amorphous Ga30Ge10Se60
functional: r²SCAN with HSE06's shift
remark: a learned potential made the glass
refractive index at 1550 nm: 2.603

amorphous Ge14Te64S22
functional: r²SCAN with HSE06's shift
remark: a learned potential made the glass
refractive index at 1550 nm: 3.866

amorphous Si17S66Se17
functional: r²SCAN with HSE06's shift
remark: a learned potential made the glass
refractive index at 1550 nm: 1.990

a-Se₀.₄₈Si₀.₂₈Ge₀.₁₅Sb₀.₀₉
functional: r²SCAN with HSE06's shift
remark: a learned potential made the glass
refractive index at 1550 nm: 2.862